DFT results

CCCC(CF)O adsorbed on Al/Cu-terminated η2-CuAl(001) (axes b < c < a) was studied in rev-vdW-DF2 (remark: this method missed its lab check; the surface itself rearranges), where its formation energy ΔEf with respect to gaseous CH4, H2O, HF and H2 equals 9.03 eV.
Within r²SCAN on HSE06 geometries, the P_N–Be_Ga center in GaN (charge 0, spin 1/2, about Cs symmetry, nucleus: Be with 3 N at 1.73 to 1.74 Å and 1 P at 2.25 Å, part of the defect, 2.25 Å from the atom with the most spin) is found to have an isotropic hyperfine coupling constant for ⁹Be of 4.22 MHz, a ⁹Be anisotropic hyperfine parameter b (A∥ = a + 2b) of -1.28 MHz, an e²qQ/h (⁹Be) of 1.45 MHz and a spin density integrated over the atom's Voronoi cell of 0.057 electrons.
Within DFT (r2SCAN), a Ga atom (bonded to 4 O; 2.55 Å from the defect) at interstitial H (charge -1; as a hydroxyl; nearest metals Ga at 2.5 Å, In at 2.6 Å, In at 2.7 Å, Zn at 2.8 Å and In at 2.8 Å) in a-In–Ga–Zn–O with cation ratio In:Ga:Zn = 3:1:1 (remark: not checked against measurements; a learned potential made the glass; it may ionize in a larger cell; metals trap two of the electrons, and in HSE06 such forms are almost never as stable as charge +1; without the cell's charged background, about 0.2 eV higher per unit of positive charge; with the core hole its sign may differ) is found to have an initial-state Ga 1s core-level shift (CLS) from the mean Ga binding energy in the defect-free film of 0.05 eV and a Ga 1s BE shift (initial state only, same atom, defective minus pristine) of -0.15 eV.
Within B2GP-PLYP-D3(BJ)//ωB97X-D3(BJ), the gas-phase dissociative electron attachment e⁻ + MgCl(NEtMe) → MgCl⁻ + NEtMe (remark: not checked against measurements) is found to have a 0 K thermochemical limit for the reaction of 1.43 eV.
The band of the N-H stretch of hydrogen-bonded NH2 bonded to Si (the lower in wavenumber of 2 such; one mode per cell) at the reacting site before the step N-Hf(NH2)(NMe2)2* + NH3 → N-Hf(NH2)2(NMe2)* + HNMe2 (earlier: Hf(NMe2)4 binds at N-H and loses NMe2 as HNMe2, then NH3 replaces the grafted group's NMe2 with NH2, releasing HNMe2) on β-Si3N4(0001) with 6.0 NH2 and 6.0 NH per nm² (1.5 nm² cell) was studied in DFT (PBEsol), where its bond length averaged over the stretching bonds equals 1.041 Å.
the reaction MoCp2Cl2(g) + 10/3 O3(g) → Mo(s) + Cl2(g) + 10 CO(g) + 5 H2(g) was studied in rev-vdW-DF2 (remark: this method missed its lab check, putting depositions too far uphill), where its electronic contribution to the reaction energy equals -10.19 eV, its reaction free energy at 200 °C with each gas at 1 bar equals -19.88 eV, its reaction free energy at 300 °C with each gas at 1 bar equals -21.61 eV and its reaction free energy at 400 °C with each gas at 1 bar equals -23.34 eV.
The removal of one surface atom as AsCl3(g) on GaAs(110) surface carrying 13.3 adsorbed chlorine atoms per nm², with no adsorbates beforehand (1.35 nm² cell) was studied in HSE06//r²SCAN+rVV10 (remark: not checked against measurements; a rebuilt layer, which a real surface needn't reach; an upper bound), where its lowest removal energy found among the sites, with any ligands supplied by the surface equals 2.00 eV.
Within r²SCAN+rVV10, the band of the bend of OH bonded to Hf (mixed with the motion of the slab's own bonds; torsion of OH bonded to Si; one mode per cell) at the reacting site before the step Hf-O-H* + ZnEt2 → Hf-O-ZnEt* + C2H6 (earlier: HfCl4 binds at O-H and loses Cl as HCl, then H2O replaces the grafted group's Cl with OH, releasing HCl (three times)) on α-cristobalite SiO2(101) with 4.9 single silanols per nm² (1.6 nm² cell) (remark: less sure, as it couples to atoms that were held) is found to have a participation of the named motion in the band of 41 %.
Within LAK ΔSCF on r²SCAN geometries, a Ga atom (neighbours O at 1.83, 1.83 and 1.84 Å; H at 1.60 Å; nearest metal Ga at 3.10 Å; 1.6 Å from the defect) at an O vacancy holding one H (charge +1; as H on metal; the missing O was bonded to 1 In and 2 Ga; nearest metals Ga at 1.7 Å, In at 2.0 Å, Ga at 2.6 Å, Ga at 3.3 Å and In at 3.4 Å) in amorphous InGaO_x (In/Ga = 1/2) (remark: not checked against measurements; a learned potential made the glass; without the cell's charged background, about 0.2 eV higher per unit of positive charge) is found to have an EB(Ga 2p) − ⟨EB(Ga 2p, defect-free film)⟩ of 0.08 eV.
An O vacancy (charge 0; 0.2 Å into the Si0.5Ge0.5 from the interface; nearest its centre are Si at 1.4 Å, Si at 1.4 Å and O at 2.5 Å) in a stack of SiO2 on (001)-oriented Si0.5Ge0.5 strained to match the silicon lattice was studied in PBEsol on HSE06 geometries (remark: atoms' shifts narrowly missed their lab check; one small model of the interface; the alloy is an ordered stand-in), where its initial-state O 1s binding energy shift due to the defect, for a single atom 3.6 Å from the defect centre equals 0.05 eV, its initial-state Ge 2p binding energy shift due to the defect, for a single atom 3.7 Å from the defect centre equals -0.03 eV, its initial-state contribution to the defect-induced O 1s binding-energy shift ΔEB, averaged over 2 atoms at a distance of 3.8 Å from the defect center equals 0.00 eV, its initial-state Si 2p binding energy shift due to the defect, for a single atom 3.8 Å from the defect centre equals -0.05 eV, its initial-state O 1s binding energy shift due to the defect, for a single atom 3.9 Å from the defect centre equals 0.05 eV and its initial-state Si 2p binding energy shift due to the defect, for a single atom 4.0 Å from the defect centre equals 0.04 eV.
Within hybrid DFT (HSE06), Ga on Al's site next to Li on Al's site in wurtzite AlN (space group P63mc) (charge 0, spin 1, about Cs symmetry, nucleus: Al with 4 N at 1.86 to 1.89 Å, 1.89 Å from the atom with the most spin, mean of 2 alike) (remark: the isotropic part lacks core polarization) is found to have a smallest-magnitude principal component of A(²⁷Al) of -12.9 MHz, an intermediate-magnitude principal component of A(²⁷Al) of -14.5 MHz and a ²⁷Al principal hyperfine constant Aii (largest in magnitude) of -14.9 MHz.
Within HSE06 (partly with r²SCAN force constants) + T-matrix and Boltzmann transport, a Na_Ge center in Ge (charge -3, Na relaxed off the site, like an interstitial beside a vacancy, no free-carrier scattering, 1e20 defects/cm³) (remark: the same calculation in r2SCAN missed its lab check on dopants that give free carriers; from a small supercell, whose images affect the defect strongly; rough, as an atom is too loosely held to be harmonic) is found to have a kL (T = 200 K) of 34.3 W m⁻¹ K⁻¹, a kL (T = 400 K) of 21.6 W m⁻¹ K⁻¹ and a kL (T = 600 K) of 16.3 W m⁻¹ K⁻¹.
Within r²SCAN+rVV10, a single V adatom on clean tetragonal W2N(001) (β-Mo2N structure) (remark: this method missed its lab check on barriers; the adatom is metastable, as it's lower once it enters or rearranges the surface; it may sink or react before it hops; functionals disagree on its spin; the slab's magnetism may be an artefact; the surface is metastable, as it has a lower form) is found to have an adatom migration barrier for hopping in the most favourable direction of 0.677 eV.
Within r²SCAN-D4/SMD//B3LYP-D4, aqueous H2O2–HCl oxidation of the Si–H bond of SiH2(GeH3)–H as a molecular model of SiGe (3 further explicit waters, etchant at 1 mol/L, its parts already together, one-step oxidation) (remark: this method missed its lab check; the change with temperature is unreliable) is found to have a base-10 logarithm of the per-bond Eyring rate in s⁻¹ at 80 °C and a pre-associated etchant concentration of 1 mol L⁻¹ of -1.1.
the Langmuir–Hinshelwood step IrF6* + B* → IrF5* + BF* on the (111) surface of Ir precovered with 21.3 B per nm² (1.03 nm² cell) was studied in harmonic transition-state theory on RPBE//rev-vdW-DF2 (remark: the surface itself rearranges; an adsorbed state may be short-lived; the search may have missed a lower arrangement of the layer; the barrier may be too low, as DFT didn't follow the whole path; only an estimate, as no saddle converged; may be too fast, as any rise to the separated fragments isn't counted), where its log10 of the forward rate constant in s⁻¹ at 200 °C, per site at unit coverages equals -5.9, its log10 of the forward rate constant in s⁻¹ at 300 °C, per site at unit coverages equals -2.8 and its log10 of the forward rate constant in s⁻¹ at 400 °C, per site at unit coverages equals -0.6.
Within transition-state theory on RPBE//r²SCAN+rVV10, the reaction O-InEt2* + H2O → O-InEt(OH)* + C2H6 (co-reactant's ligand exchange; following O-H* + InEt3 → O-InEt2* + C2H6; the grafted In is bonded to two O of the surface) on amorphous InGaZnO4 with a surface OH density of 6.9 nm⁻² (1.16 nm² cell) (remark: r2SCAN+rVV10 missed its lab check on barriers; one patch of a glass that a learned potential made; other bonds change too; the barrier may be largely the molecule's release from another site) is found to have a log10(r/s⁻¹) per free site from the gas at 1 Torr and 100 °C of -13.0, a log10(r/s⁻¹) per free site from the gas at 1 Torr and 200 °C of -9.9, a log10(r/s⁻¹) per free site from the gas at 1 Torr and 300 °C of -7.8, a log10(r/s⁻¹) per free site from the gas at 1 Torr and 400 °C of -6.3, a log10(k/s⁻¹) from the adsorbed state at 100 °C of -5.6 and a log10(k/s⁻¹) from the adsorbed state at 200 °C of -1.8.